First-principles data

crystal, space group, case, theory, remark, result, measured
PtPd2Cu, Cmcm, "(001) surface, 7.6 Å film", PBEsol, doubtful, density of states within about 0.2 eV of the Fermi energy 1.461 states/eV per atom, -
(100)-oriented orthorhombic ordered GaAs0.5Sb0.5 surface, "Pmn21, #31", 6.2 Å film, HISS, -, ionization potential (IP) 5.40 eV, -
trigonal Ba3SrZn3F14, "P31m, #157", -, SevenNet-0+D3(BJ) (machine-learned potential), -, mean atomic volume 15.3 Å³ per atom, -
(010)-oriented monoclinic Cd2ZnSeTe2 surface, "Cm, #8", 8.8 Å film, PBEsol, -, computed electronic band gap 1.53 eV, -
orthorhombic Ti2MnRh2AuAlGa, "I212121, #24", -, r2SCAN, -, average nearest-neighbor distance around Al (CN = 13) 2.772 Å, -
trigonal In2AlP3, "P3m1, #156", "Sn-on-In substitution (site 3 of 4), 1 in 16", r2SCAN, "doubtful: the k-mesh, or the interpolation on it, may be too coarse", "cell parameter a 4.074 Å; cell length c 20.00 Å; doped-site bond distance d_avg, averaged over the 4 nearest neighbours 2.535 Å; atomic volume change ΔΩ/Ω0 0.097 %", -
Te, Pm-3m, "Se substituting for Te, 1 in 64", r2SCAN, -, "cell parameter a 3.185 Å; doped-site bond distance d_avg, averaged over the 6 nearest neighbours 3.124 Å; atomic volume change ΔΩ/Ω0 -0.454 %", -
monoclinic NbW3S3Se5, "Pm, #6", "P-on-S substitution (site 2 of 3), 1 in 6", mTASK, -, density of states within about 0.4 eV of the Fermi energy 0.315 states/eV per atom, -
tetragonal MgV2O4, "I41/amd, #141", "Ta-on-vanadium substitution, 1 in 8", HSE06, "doubtful: the run may have ended in a false, metastable or unconverged electronic or spin state", density of states within about 0.4 eV of the Fermi energy 0.081 states/eV per atom; degree of spin polarisation around EF 67.76 %, -
cubic SrAu4Sn, "F-43m, #216", "K-on-Sr substitution, 1 in 4", MS-B86bl, -, computed electronic gap between occupied and empty levels 0.000 eV, -
monoclinic YSc5SiSe3S2, "Cm, #8", -, PET-MAD-S 1.6 (machine-learned potential), -, bulk modulus K 82 GPa, -
(11-20)-oriented trigonal SrVZnF6 surface, "P312, #149", 5.4 Å film, HSE06, -, ionization potential (IP) 4.95 eV, -
cubic KBiO3, "Pn-3, #201", "neutral K vacancy (3-fold site), 60-atom cell", HSE06, -, computed width of the largest electronic gap close to EF 1.877 eV; computed electronic gap between occupied and empty levels 0.000 eV; M_tot per cell 1 μ_B; largest single-site spin moment (m_max) 0.075 μ_B, undoped KBiO3 (phase not stated): band gap = 2.04 eV
hexagonal SrAs, "P-6m2, #187", "Pb-on-As substitution, 4.17% Pb", PBEsol, -, density of states within about 0.4 eV of the Fermi energy 0.193 states/eV per atom, -
trigonal SnO2, "P-3m1, #164", "two-dimensional structure, 3 layers", PBEsol+D3, -, cleaving energy 0.33 J/m^2, -
tetragonal Rb2NiF5, "P4/mmm, #123", -, PBEsol, "doubtful: the k-mesh, or the interpolation on it, may be too coarse", degree of spin polarisation around EF 8.02 %; largest single-site spin moment (m_max) 0.073 μ_B, -
(010)-oriented orthorhombic NbRu3Ni2Al4 surface, "Amm2, #38", 6.3 Å film, r2SCAN+rVV10, -, surface energy 2.52 J/m^2, -
(010)-oriented monoclinic SrPt2InSb surface, "P21/m, #11", 9.0 Å film, r2SCAN, -, density of states within about 0.2 eV of the Fermi energy 0.467 states/eV per atom, -
(100)-oriented tetragonal Cd4SnSe5 surface, "I4/mmm, #139", 8.1 Å film, r2SCAN, -, ionization potential (IP) 5.42 eV, -
tetragonal LaScGa2, "P4/mmm, #123", "Ba-on-La substitution, 1 in 8", PBEsol, -, ΔE_sub 0.89 eV, -
rhombohedral Sc6AlN7, "R-3, #148", "neutral N vacancy (next to 1 Al and 5 Sc), 28-atom cell", r2SCAN, -, computed width of the largest electronic gap close to EF 0.537 eV; computed electronic gap between occupied and empty levels 0.000 eV, -
(100)-oriented tetragonal BaPdGe3 surface, "I4mm, #107", 9.1 Å film, HSE12s, -, work function 3.73 eV, -
(11-20)-oriented rhombohedral ordered Ga0.6Al0.4P0.8Sb0.2 surface, "R3m, #160", 3.9 Å film, HSE06, -, EA 3.46 eV, -
trigonal BaIrGaO6, "P312, #149", "neutral O vacancy, 27-atom cell", HSE06, -, density of states within about 0.4 eV of the Fermi energy 0.177 states/eV per atom, -